Co3Si (Cmcm), (110) surface, 14.2 Å film; hybrid DFT (HSE06) (remark: doubtful: the cells may be in different spin or electronic states, so their differences needn't come from the stated change); N(E) within ~0.2 eV of E<sub>F</sub>: 0.192 states/eV per atom; degree of spin polarisation around E<sub>F</sub>: 36.71 %; max. atomic spin moment m<sub>s</sub>: 2.120 μB
Pd<sub>9</sub>HfMg<sub>2</sub> (P4/mmm, no. 123), substitutional Zn on the Mg site, 1 in every 4 substituted; DFT (r2SCAN); lattice parameter a: 3.953 angstrom; lattice parameter c: 11.76 angstrom; mean distance between the dopant and its 12 nearest neighbours: 2.767 angstrom; ΔV/V (per-atom volumes): -0.715 %
CuZr<sub>6</sub>As<sub>2</sub>, (10-10) slab, ~13 Å thick, indexed on the ordered crystal's axes; optPBE-vdW; E<sub>vac</sub> − E<sub>F</sub>: 3.9 eV
SnZnRhIr (F-43m, no. 216), (110) facet, film thickness 4.4 Å; r2SCAN+SOC; E<sub>vac</sub> − E<sub>F</sub>: 4.8 eV
cubic NbBaO<sub>3</sub>, substitutional Cd on the Nb site, 1 in every 8 substituted; hybrid DFT (HSE06) (remark: doubtful: it includes the strain energy of another functional's geometry); energy of substitution: 2.3 eV
AsP<sub>5</sub> (Cm, no. 8), two-dimensional structure, 3L; r2SCAN+D3(BJ) (remark: doubtful); electron affinity (EA): 4.5 eV
Al<sub>2</sub>MnCr (P4mm, no. 99), (110) facet, film thickness 4.1 Å; DFT (r2SCAN) (remark: doubtful); calculated VBM–CBM gap: 0.0 eV
Zn<sub>3</sub>Mg<sub>4</sub>O<sub>7</sub> (R3, no. 146), neutral Zn monovacancy, 28-atom supercell, referenced to the pure elements; DFT-PBEsol; formation energy E<sub>f</sub>: 4.6 eV
NiSbAs (Pmn21), (110) surface, 8.9 Å film; hybrid DFT (HSE06); N(E) within ~0.2 eV of E<sub>F</sub>: 0.143 states/eV per atom
ordered Zr<sub>0.5</sub>Ti<sub>0.5</sub>Sb (P2<sub>1</sub>, no. 4), (001) facet, film thickness 11.0 Å; DFT-PBEsol; N(E) within ~0.2 eV of E<sub>F</sub>: 0.744 states/eV per atom
SnBe<sub>2</sub>SiSb<sub>2</sub>As<sub>2</sub> (P1, no. 1); DFT (r2SCAN); polycrystalline shear wave velocity: 3.008 km/s; θ<sub>D</sub> from elastic constants: 346.6 K
MnTiSb (P4/nmm, no. 129), (001) facet, film thickness 6.0 Å; GAM; E<sub>vac</sub> − E<sub>F</sub>: 3.4 eV
Bi<sub>2</sub>Co<sub>2</sub>TaSc (Pmn2<sub>1</sub>, no. 31), (100) facet, film thickness 6.4 Å; DFT (LDA); IP: 4.4 eV
CdI2-type CoBr<sub>2</sub>, two-dimensional structure, 4L; mTASK; max. atomic spin moment m<sub>s</sub>: 2.734 μB
InRu<sub>4</sub>Sc<sub>2</sub>Hf (C2/m, no. 12); DFT-PBEsol; N(E) within ~0.4 eV of E<sub>F</sub>: 0.775 states/eV per atom; energy relative to the composition-weighted average of Hf<sub>3</sub>Ru<sub>4</sub>In and Sc<sub>3</sub>Ru<sub>4</sub>In in their R-3m forms: -22.26 meV/atom
Co<sub>4</sub>Rh<sub>3</sub>Ru<sub>5</sub> (P3m1, no. 156); MACE-MPA-0 (machine-learned potential); bulk modulus B: 269 GPa
Mo<sub>2</sub>TiZrGe<sub>2</sub> (Pmn2<sub>1</sub>, no. 31); rVV10; N(E) within ~0.4 eV of E<sub>F</sub>: 0.536 states/eV per atom
Cu2SnTe3 (Cm), Ag substituting for Cu, 1 in 10; DFT-PBEsol; energy of substitution: 0.1 eV
Pt5Al3 (Pbam), As substituting for Al (next to 2 Al and 10 Pt), 1 in 12; MS1 (remark: doubtful: it includes the strain energy of another functional's geometry); energy of substitution: 3.1 eV
LuCa<sub>5</sub>Sr<sub>3</sub>As<sub>6</sub> (C2/m, no. 12), closely spaced dopants; DFT (r2SCAN); minimum Lu–Lu separation: 3.639 angstrom
Cu<sub>3</sub>Ge (Pm-3m, no. 221), (311) facet, film thickness 4.4 Å; DFT (LDA); N(E) within ~0.2 eV of E<sub>F</sub>: 0.244 states/eV per atom
Sn<sub>2</sub>In<sub>3</sub>PtY<sub>3</sub> (P-62m, no. 189), (10-10) facet, film thickness 13.0 Å; hybrid DFT (HSE06); E<sub>vac</sub> − E<sub>F</sub>: 3.6 eV
FePt4Pd4 (I4/mmm), neutral C interstitial, 27-atom cell; PBEsol+DMFT; largest paramagnetic-state d-shell local moment at long times: 2.957 μB; largest instantaneous d-electron local moment: 3.094 μB
Pt9Sn2Sb (P4/mmm), neutral Sn interstitial, 24-atom cell; hybrid DFT (HSE06); N(E) within ~0.4 eV of E<sub>F</sub>: 0.407 states/eV per atom